Calculated properties

compound & symmetry & case & method & result & measured \\
\hline
KLuMg(CN$_2$)F$_4$ & Pnma & - & r2SCAN & theoretical band gap 4.99 eV & - \\
BaNb$_2$O$_5$ & Cmmm & - & r2SCAN, for the best-conducting or the mean polarisation & lowest plasmon energy (best-conducting or mean polarization) 2.63 eV & - \\
BiOAt & R-3m & - & HSE06 & theoretical band gap 1.69 eV & - \\
scheelite-type NaTcO4 & I41/a & - & DD-r2SCANH with spin-orbit coupling & theoretical band gap 5.64 eV & - \\
Li7Ba2Pd & R3m & no spin & r2SCAN & mass density 2.53 g/cm3; atomisation energy per atom 2.01 eV per atom; density of states at the Fermi energy 0.542 per eV per atom & - \\
CuMg$_2$TaO$_5$ & P1 & - & r2SCAN & theoretical minimum direct band gap 2.29 eV & - \\
CaTb$_4$Si$_3$O$_{13}$ & P6$_3$ & - & r2SCAN & static relative permittivity 14.5 & - \\
BaAl2O4 & I-4 & - & r2SCAN & heat of formation -3.27 eV per atom & BaAl2O4 (hexagonal, P63): formation enthalpy = -2324.2 kJ/mol (298 K) \\
KBr$_3$ (potassium tribromide) & Pbca & - & r2SCAN+rVV10 & mass density 3.53 g/cm3; energy relative to competing phases 10 meV per atom; atomisation energy per atom 2.37 eV per atom & - \\
La$_3$Ir$_4$Zn$_4$ & I-43m & - & PBE & heat of formation -0.44 eV per atom & - \\
Li$_6$NiCo$_2$O$_6$F$_3$ & P2$_1$/c & - & r2SCAN+U & mass density 4.26 g/cm3; energy relative to competing phases 4 meV per atom & - \\
Ca$_2$CuZn & Pmma & - & r2SCAN+rVV10 & free-carrier plasma frequency along the direction where it is highest 5.05 eV; range of the plasma energy ħω_p over all directions (highest minus lowest) 1.65 eV & - \\
Ba$_3$WO$_5$Cl$_2$ & Imm2 & - & r2SCAN+rVV10 & static relative permittivity 11.9 & - \\
PdPb & P6$_3$/mmc & - & r2SCAN & solar absorptivity of a planar surface 25 %; Q$_{LSP}$ (−ε′/ε″) at 633 nm 1.66; R at 633 nm 78 %; daylight transmittance at a film thickness of 10 nm 35 %; reflectivity difference ΔR between polarisations at λ = 633 nm 13 points; median-to-maximum ratio of the plasma frequencies along the three principal axes 1 & - \\
BaPb$_2$Cl$_6$ & P-62m & - & vdW-DF-cx & cell volume per atom 26.2 A^3/atom & - \\
Ni$_2$BeSi$_2$ & P3m1 & - & r2SCAN & net magnetization 0.00 μ_B/atom & - \\